{"formula": "TaSn3S8", "sg": "P-3m1", "case": "As substitutional on S (site 4 of 4), 1 out of 24", "xc": "rVV10", "substitution energy E_sub [eV]": 1.9}
{"formula": "MoPd9Ag2", "sg": "P4/mmm", "case": "Cd substitutional on Ag, 1 out of 4", "xc": "vdW-DF-C09", "DOS within ~0.4 eV of EF [states/eV per atom]": 0.970}
{"formula": "Ta2CuAl5", "sg": "P4/mmm", "case": "neutral Cu-on-Ta antisite (next to 8 Al and 4 Cu), 32-atom cell", "xc": "r2SCAN", "avg. 1NN radial relaxation around the defect (+ outward, − inward) [Å]": -0.009, "greatest distance moved by any host atom [Å]": 0.087}
{"formula": "MgScNi", "sg": "P4/mmm", "case": "(110) surface, 9.0 Å film", "xc": "HSE06", "vacuum work function [eV]": 3.6}
{"formula": "Na5Cl4Br", "sg": "C2/m", "case": "(010) surface, 8.0 Å film", "xc": "PBEsol", "E_vac − E_CBM [eV]": 2.0}
{"formula": "Mg4SnSiO8", "sg": "P3m1", "case": "neutral O vacancy (site 4 of 4), 42-atom cell", "xc": "DD-PBE0", "calculated largest Eg near the Fermi energy [eV]": 4.768, "calculated HOMO-LUMO gap [eV]": 4.768}
{"formula": "ilmenite-type sodium manganese trichloride", "case": "(10-11) surface, film thickness 5.4 Å", "xc": "r2SCAN", "E_vac − E_CBM [eV]": 2.7}
{"formula": "ordered Sr0.5Ca0.5I2", "sg": "P2/m", "case": "two-dimensional crystal, 2 layers thick", "xc": "r2SCAN+D3(BJ)", "energy of cleavage [J m⁻²]": 0.2}